DFT results

Crystal	Symmetry	Case	Functional	Remark	Result
TlKTe2	I4/mcm	substitutional antimony on the tellurium site, 1 in 16	optPBE-vdW	-	net spin moment of the cell 1 μB; largest spin moment on one atom 0.263 μB
SbH4Br	P4/nmm	-	vdW-DF3-opt1	-	volume 15 Å³/atom
Zn2Au2Ti	Cmcm	(001) face, 6.5 Å film	r2SCAN meta-GGA	-	theoretical band gap 0.0 eV
Cu3FeZr4	P4/mmm	(110) face, 9.0 Å film	r2SCAN meta-GGA	-	theoretical band gap 0.0 eV
Bi4Si3O12	I-43d	substitutional copper on the bismuth site, 1 in 8	DFT (PBEsol)	-	net spin moment of the cell 2 μB; largest spin moment on one atom 0.799 μB
Ag2NiO2	R-3m	N substituting for O, 12.5% N	WC	doubtful	net spin moment of the cell 1.029 μB
FeMn2B2	P4/mbm	neutral vacant boron site, 40-atom cell	PBEsol+DMFT	-	largest lasting moment of a d shell in the paramagnet 1.516 μB; largest instantaneous moment of a d shell 2.332 μB
MgCN2	P63/mmc	(11-20) face, 8.1 Å film	HSE06 hybrid DFT	-	ionization energy 5.9 eV
BiLaCa2O6	R-3	substitutional sulfur on the oxygen site, 4.17% S	HSE06 hybrid DFT	-	lattice constant a 6.045 Å; lattice constant c 14.82 Å; mean distance from the doped site to its 4 nearest neighbours 2.708 Å; change in volume per atom 2.002 %
HgBeS2	I-42d	(110) face, 7.7 Å film	r2SCAN meta-GGA	-	electron affinity 3.9 eV
PbAgCe	P63mc	(10-10) face, 8.4 Å film	DFT (PBEsol)	-	mean distance to the nearest neighbour 2.965 Å; distance between the film's outermost nuclei 7.099 Å; shortest distance between two atoms 2.860 Å
La6SbTe3S2	C2/m	(010) surface, 19.6 Å film	r2SCAN meta-GGA	-	mean distance to the nearest neighbour 3.043 Å; distance between the film's outermost nuclei 18.01 Å; shortest distance between two atoms 2.908 Å
skutterudite IrAs3	-	substitutional phosphorus on the arsenic site, 1 in 24	PET-OMAD-S (machine-learned potential)	-	substitution energy -0.3 eV
ordered Sc0.375In0.25Al0.375N	P3m1	neutral vacant indium site (site 2 of 2), 48-atom cell	DFT (PBEsol)	-	net spin moment of the cell 2.999 μB; largest spin moment on one atom 0.665 μB
IrGe4	P3121	substitutional magnesium on the iridium site, 1 in 6	DFT (PBEsol)	-	density of states within about 0.4 eV of the Fermi level 0.303 states/eV per atom
Mo6WTa5	Immm	(001) face, 13.5 Å film	HSE06 hybrid DFT	-	work function 4.6 eV
ordered In0.2Al0.8P	I-4	(100) face, 4.4 Å film	DFT (PBEsol)	-	surface energy 1.2 J/m2
Zr2TiO6	P42/mnm	(001) surface, 14.1 Å film	DFT (PBEsol)	-	theoretical band gap 2.6 eV
RhCs2F4Cl2	I4/mmm	(100) face, 13.8 Å film	HSE03	-	largest spin moment on one atom 0.694 μB
AlRh3	I4/mmm	substitutional mercury on the aluminum site, 1 in 8	DFT (PBEsol)	-	substitution energy 2.5 eV
AlCo2W	P4/mmm	(110) face, 3.8 Å film	HSE06 hybrid DFT	-	density of states within about 0.2 eV of the Fermi level 0.624 states/eV per atom
LaSeO3F	P21/m	(001) face, 6.7 Å film	HSE06 hybrid DFT	-	mean distance to the nearest neighbour 1.892 Å; distance between the film's outermost nuclei 4.455 Å; shortest distance between two atoms 1.689 Å
BeLiAs	P63mc	neutral antisite beryllium on the lithium sublattice, 72-atom cell, from the pure elements	PET-OMat-S (machine-learned potential)	-	defect formation energy 2.4 eV
Ru2BaO6	P-31m	-	HSE06 hybrid DFT	doubtful: the average over energy may be far from the value at the Fermi level itself, and can even change the other way	density of states within about 0.4 eV of the Fermi level 0.391 states/eV per atom